Simulation summary

- amorphous phase of InGaZnO₄ (3 K/ps quench), Zn atom (bonded to 5 O; 2.61 Å from the defect) at interstitial H (charge -1; as a hydroxyl; nearest metals Ga at 2.2 Å, In at 2.5 Å, Zn at 2.6 Å, Ga at 2.7 Å and Ga at 2.8 Å): HSE06 on r2SCAN geometries (remark: such values missed their lab check; a learned potential made the glass; it may ionize in a larger cell; metals trap two of the electrons, and in HSE06 such forms are almost never as stable as charge +1; includes a lasting rearrangement of the glass) nuclear quadrupole coupling constant C_Q of ⁶⁷Zn -26.5 MHz
- α-cristobalite SiO₂(101) surface with 4.9 single silanol groups per nm², band of the antisymmetric C-H stretch of CH3 bonded to C (the lower in wavenumber of 2 such; 2 modes per cell) at the reacting site after the step O-H* + Hf(MeCp)2Me(OMe) → O-Hf(MeCp)2(OMe)* + CH4, in-plane cell area of 1.6 nm²: PBEsol (remark: the product may have lower forms) average length of the bonds undergoing the stretching vibration 1.103 angstrom
- bare (110) face of molybdenum, phenylphosphonic acid adsorbed, 1.12 nm² surface unit cell, gas-phase pressure of 10 Pa: transition-state theory on rev-vdW-DF2//r2SCAN+rVV10 (remark: this method missed its lab check on desorption) log10 of the equilibrium fractional coverage of the molecular (non-dissociated) precursor state at 250 °C, ignoring its reactions 0.0
- SiH₂ adsorbed on H-terminated Si(111), with one H on each top Si atom, coverage 0.87 per nm², reacted: SiH3 (with H from the surface, on Si): rev-vdW-DF2//r2SCAN+rVV10 (remark: not checked against measurements) ΔE_ads, reactive, from the gas phase (exothermic < 0) -2.77 eV
- Ru(0001)-(2×2) with 0.25 ML of O in hcp sites, C atom (in CH3; bonded to 3 H, and to Ru of the surface; one of 2 alike) of reacted InMe3 (split into CH3In (on Ru) and 2 × CH3 (on Ru)), θ = 0.99 nm⁻²: RPBE ΔSCF on r2SCAN+rVV10 geometries (remark: not checked against measurements; other products may be lower) C 1s binding energy shift with respect to C bound to 3 H and one In in gaseous trimethylindium after addition of the adsorbate-free substrate's work function -1.64 eV
- the aqueous cleavage of the Si-H bond of Si(SiH3)(NH2)(OH)-H (a cluster model of silicon with nitrogen) by HF2⁻, 3 further explicit waters, etchant at 1 mol/L, associative path: PBE0-D3(BJ)/SMD//B3LYP-D4 (remark: this method missed its lab check) reactant-complex free energy at 25 °C, referenced to the free reactants 22.0 kJ/mol, G(TS1) − G(separated reactants) for Si–F formation at 25 °C 39.9 kJ/mol, free energy of intermediate 1 (adduct) at 25 °C with respect to the separated reactants -20.3 kJ/mol, ΔG_TS2 (Si-O bond forming + H transfer, T = 25 °C, relative to the free reactants) 56.4 kJ/mol, free energy of intermediate 2 (an adduct) with respect to the isolated reactants at 25 °C 19.0 kJ/mol, Gibbs energy of the third transition state relative to the separated reactants (Si-H breaks and H transfer, 25 °C) 43.0 kJ/mol
- gas-phase reaction Hdmap → CH3N(CH2)CH3 + CH3CHOH, Hdmap: 1-dimethylamino-2-propanol: r2SCAN+rVV10//PBE0-D3(BJ) (remark: not checked against measurements) ΔH_298K of reaction 298.5 kJ/mol
- clean α-Al₂O₃(0001) surface, ordered monolayer of the phosphonic acid C12H24F3O3P (R-PO(OH)2 → RPO3H* + H*, R = 12,12,12-trifluorododecyl, H* on a surface anion), 3-molecule cell, 3.83 molecules/nm²: optB88-vdW on rev-vdW-DF2 geometries (remark: not checked against measurements; includes a rearrangement of the surface) SAM formation energy per molecule vs the unfunctionalized surface and gas-phase precursor (negative if exothermic) -5.00 eV
- unsupported (011) nanosheet comprising 8 cationic layers of orthorhombic Pca21-ZrO₂, [001] polar axis, 1 N per 38 Å² cell replacing O on the positive side, each paired with one H⁺ added to the negative side: r2SCAN+rVV10 (remark: not checked against measurements) average bond distance in metal layer 7 counting from the positively polarised surface 2.154 angstrom, average bond distance in metal layer 8 counting from the positively polarised surface 2.095 angstrom
- Cu(111) with adsorbed ZrI₄ and no other surface species or termination layer, molecular adsorption, coverage 1.14 nm⁻²: r2SCAN+rVV10 adsorbate net charge from Bader analysis -0.11 e, work function shift upon adsorption -0.55 eV
- monoclinic HfO₂ (P2₁/c), substitutional Y impurity at the Hf site, charge 0, spin 1/2, about C1 symmetry, nucleus: O with 2 Hf at 1.99 to 2.10 Å and 1 Y at 2.16 Å, 2.9 Å from the atom with the most spin: r2SCAN on HSE06 geometries (remark: a lower, rearranged state exists) CQ(¹⁷O) -1.09 MHz, N↑ − N↓ in the atom's Voronoi cell 0.042 electrons